Computed values

rhombohedral ordered NaTa0.5Nb0.5O3 in R3 was studied in HSE06@PBE, where its theoretical band gap equals 4.56 eV. Within HSE06, a monoclinic Pd1 S1 Se1(010) slab in P21/c (5.7 Å slab) is found to have a theoretical band gap of 1.32 eV. When bulk Pd1 S1 Se1 (PdS2 type) is measured, the band gap is 0.65 eV.